DFT results

We ran DFT-r2SCAN on the point defect In<sub>Sn</sub> in Sn<sub>3</sub>HfS<sub>8</sub> (R-3m) (1 out of 6) and found that its lattice parameter along the a axis is 7.415 angstrom, its cell parameter along the c axis is 18.15 angstrom, its average of the 6 shortest interatomic distances from the doping site is 2.634 angstrom and its lattice volume change on a per-atom basis is 0.293 %. When Cd<sub>5</sub>Mg<sub>3</sub>Te<sub>8</sub> (Amm2) is calculated with DFT-PBE, the lattice parameter along the a axis is 4.659 angstrom, the unit-cell edge length b is 9.312 angstrom and the cell parameter along the c axis is 26.23 angstrom. When RuSi (Pm-3m) is measured, a = 2.9 Å (α, CsCl type) and the density is 8.5 g/cm³ (β, B2). When B2 ruthenium monosilicide is calculated with DFT (LDA), the lattice parameter along the a axis is 2.893 angstrom, the density is 8.856 g/cm^3, the avg. NN distance r<sub>NN</sub> is 2.506 angstrom and the shortest interatomic distance is 2.506 angstrom. When P substituting for S (site 3 of 4) in WSSe (P3m1) (1 in 12) is calculated with PBE+D3(BJ), the lattice parameter along the a axis is 3.221 angstrom, the cell parameter along the c axis is 24.62 angstrom, the average of the 3 shortest interatomic distances from the doping site is 2.436 angstrom and the lattice volume change on a per-atom basis is -0.664 %. In the lab, Ca3P2O8 (R-3m) shows a = 5.258, c = 18.727 Å (γ (tuite), polycrystal, natural mineral from meteorite, synchrotron X-ray diffraction) and a density of 3.452 g/cm³ (γ (tuite structure), synthetic, X-ray density, powder X-ray diffraction). When γ-Ca<sub>3</sub>P<sub>2</sub>O<sub>8</sub> is calculated with DFT-PBEsol, the lattice parameter along the a axis is 5.236 angstrom, the cell parameter along the c axis is 18.58 angstrom, the density is 3.502 g/cm^3, the avg. NN distance r<sub>NN</sub> is 1.717 angstrom and the Ca–neighbour distance averaged over the 6 closest atoms is 2.474 angstrom. When the point defect Ga<sub>Mg</sub> (site 5 of 5) in Mg<sub>5</sub>CaTe<sub>6</sub> (Cm) (20% Ga doping) is calculated with DFT-PBEsol, the lattice parameter along the a axis is 23.45 angstrom, the unit-cell edge length b is 5.061 angstrom, the cell parameter along the c axis is 6.791 angstrom, the average of the 4 shortest interatomic distances from the doping site is 2.736 angstrom and the lattice volume change on a per-atom basis is -3.679 %. We ran PBE+D3(BJ) on the point defect Pb<sub>Bi</sub> (site 1 of 3) in Bi<sub>3</sub>SbTe<sub>6</sub> (Cm) (1 out of 9) and found that its lattice parameter along the a axis is 7.466 angstrom, its unit-cell edge length b is 4.371 angstrom, its cell parameter along the c axis is 20.36 angstrom, its average of the 6 shortest interatomic distances from the doping site is 3.198 angstrom and its lattice volume change on a per-atom basis is -0.353 %. We ran DFT-PBEsol on Cd substituting for In (site 3 of 3) in In3Ga2AlN6 (P3m1) (1 in 9) and found that its lattice parameter along the a axis is 3.328 angstrom, its cell parameter along the c axis is 16.56 angstrom, its average of the 4 shortest interatomic distances from the doping site is 2.176 angstrom and its lattice volume change on a per-atom basis is 0.042 %.